Ni7Ge2Si in I4/mmm, (100) surface, 3.6 Å film by PBEsol => density of states within about 0.2 eV of the Fermi energy 0.982 states/eV per atom
hexagonal zinc telluride (ZnTe) in P6422, Re atom occupying a Zn lattice site, on 1 of 12 sublattice sites by rVV10 => total magnetic moment per cell 1 μB, largest on-site spin moment 0.756 μB
tetragonal Pt3Ag2 in I4/mmm by GAM => density of states within about 0.2 eV of the Fermi energy 1.129 states/eV per atom
tetragonal TaMo7 in P4/mmm, neutral C at an interstitial site, Ta-rich limit, 32-atom supercell by BEEF-vdW (remark: doubtful: it includes the strain energy of another functional's geometry) => E_f 1.43 eV
tetragonal LaY2Cu in P4/mmm by MACE-MPA-0 (machine-learned potential) => shear modulus (VRH average) 26.59 GPa, VRH-averaged elastic modulus E 66.95 GPa, c11 87.96 GPa, c12 27.72 GPa, c13 29.65 GPa, c33 68.98 GPa
tetragonal AIS, Zr atom occupying an In lattice site, dopant: Zr, 12.5% by LDA (remark: doubtful) => total magnetic moment per cell 0.196 μB, largest on-site spin moment 0.129 μB
Sn2PtS6, neutral Sn antisite on the S site (next to 3 Sn) in a sheet, 27 atoms per supercell by HSE06 (remark: doubtful) => E_vac − E_CBM 5.29 eV
tetragonal Sr2Cu2CoO2S2 in I4/mmm, Zn atom occupying a Cu lattice site, on 1 of 8 sublattice sites by r2SCAN (remark: doubtful: the cells may be in different spin or electronic states, so their differences needn't come from the stated change) => density of states within about 0.4 eV of the Fermi energy 0.093 states/eV per atom, spin polarization near EF -74.97 %, total magnetic moment per cell 7.022 μB, largest on-site spin moment 2.396 μB